Calculated properties

PET-OMat-S (machine-learned potential) predicts that β-V₂Mn₂O₇ (remark: not the ground state) has a shear modulus (Hill average) of 29.42 GPa, a Young's modulus (Hill average) of 80.13 GPa, a Poisson's ratio (Hill average) of 0.362, a longitudinal speed of sound in a polycrystal of 6.085 km/s, a transverse speed of sound in a polycrystal of 2.833 km/s and an elastic Debye temperature of 400.6 K.
DFT-r2SCAN predicts that ScGeSbTe₄ [R3m] (remark: doubtful) has a density of states within about 0.4 eV of the Fermi level of 0.101 states/eV per atom.
DFT-PBE gives ordered SnS₀.₅Se₀.₅ [Pmn2₁] a volume of 27.0 Å³ per atom.
DFT-PBE gives ordered Zr₀.₅Ti₀.₅Si₀.₅Ge₀.₅ [P2₁/m] (remark: doubtful: it includes the strain energy of another functional's geometry) a formation energy of -0.75 eV per atom.
SevenNet-0 (machine-learned potential) predicts that NbSiC₂ [P6₃mc] (remark: doubtful: it relaxed to a cell whose proportions differ from the given one's by over 8%) has a bulk modulus of 186 GPa.
PW91 predicts that Zr₅Ge₃ [P6₃/mcm] has a density of states within about 0.4 eV of the Fermi level of 0.560 states/eV per atom.
optB88-vdW gives the (11-20) surface of PtCuAl4 [R-3m] (6.2 Å film) (remark: doubtful: it includes the strain energy of another functional's geometry) a surface energy of 1.41 J/m².
revPBE predicts that a Ga_{Ge} center (site 3 of 9) in ordered Ge₀.₉Si₀.₁ [Cm] (on 1 of 27 sublattice sites) (remark: doubtful: it includes the strain energy of another functional's geometry) has a substitution energy of 0.11 eV.
WC gives PtBaP [P2₁3] a density of states within about 0.4 eV of the Fermi level of 0.413 states/eV per atom.
DFT-r2SCAN gives the (11-20) surface of Al2NP [P3m1] (3.5 Å film) a mean distance to the nearest neighbour of 1.902 Å, a distance between the film's outermost nuclei of 2.728 Å and a shortest distance between two atoms of 1.772 Å.
DFT-r2SCAN gives a neutral V_{F} center (site 1 of 2) in Y₂PF₃ [Cmmm] (24-atom host supercell) (remark: doubtful: the moment doesn't fit the electron count, so bands are partly filled on this k-mesh) a net spin moment of the cell of 0.773 μB and a largest spin moment on one atom of 0.061 μB.
DFT-r2SCAN gives an ultrathin sheet of PtSnS₂Se₂ [Pm] (3-layer slab) (remark: doubtful) an electron affinity of 5.48 eV.
DFT-PBEsol gives the (010) surface of CdSbS2Br [C2/m] (3.9 Å film) an ionization energy of 6.27 eV.
DFT-r2SCAN gives a Hg_{In} center in wurtzite InN [P6₃mc] (on 1 of 18 sublattice sites) (remark: doubtful: the moment doesn't fit the electron count, so bands are partly filled on this k-mesh) a net spin moment of the cell of 0.859 μB and a largest spin moment on one atom of 0.143 μB.
rVV10 predicts that a sheet of MoSTe [Cm] (3 layers) (remark: doubtful) has an ionization energy of 5.47 eV.
rev-vdW-DF2 gives a Nb_{V} center in VHfTe₄ [P2/m] (on 1 of 4 sublattice sites) a substitution energy of -0.32 eV.